orthorhombic lanthanum diantimonide in #65 (using the LaBi<sub>2</sub> cell parameters) was studied in GGA-PBEsol, where its nearest-neighbor distance averaged over all atoms equals 3.215 Å and its average distance from the Sb site to the atoms in its nearest-neighbour shell equals 3.487 Å.

Within GGA-PBEsol, tetragonal Bi<sub>2</sub>GdO<sub>4</sub>Cl in #123 (-3% (001) biaxial strain, out-of-plane dimension fixed) is found to have a nearest-neighbor distance averaged over all atoms of 2.347 Å, a shortest Bi nearest-neighbour distance of 2.196 Å and a maximum distance from Bi to its first-shell neighbors of 2.196 Å.

Ba2CoLiN in P4/mmm (on the lattice of Ba2CoAgN) was studied in r²SCAN, where its nearest-neighbor distance averaged over all atoms equals 2.544 Å and its average distance from the Li site to its 10 nearest neighbors equals 3.420 Å.

Within r²SCAN, monoclinic SnCu<sub>3</sub>In<sub>2</sub>Sb<sub>3</sub> in #8 (+3% axial strain along [010] at fixed cross-section) is found to have a nearest-neighbor distance averaged over all atoms of 2.768 Å, a shortest Cu nearest-neighbour distance of 2.742 Å and a maximum distance from Cu to its first-shell neighbors of 2.994 Å.